DFT results

crystal & system & theory & remark & projectile nearest-neighbour distance after 524.6 fs [Å] \\
\hline
Si(100)-(2×1):F with one F per dimer Si atom & one impact of a neutral 25 eV Ar atom, incident along the normal, on a line that passes 1.31 Å from Si 2.5 Å below the top and 0.63 Å from Si 3.9 Å below the top, slab at 0 K, depths below the host's highest atom, negative above it & r2SCAN molecular dynamics & one trajectory, not a mean & 2.55 \\